DFT results

- Sr2TaTiO6 (space group Fm-3m): SevenNet-0 (machine-learned potential) (remark: doubtful: the cell and its end members may not have kept one structure) ΔE_mix vs. Pm-3m SrTiO3 and Pm-3m SrTaO3 -49.15 meV/atom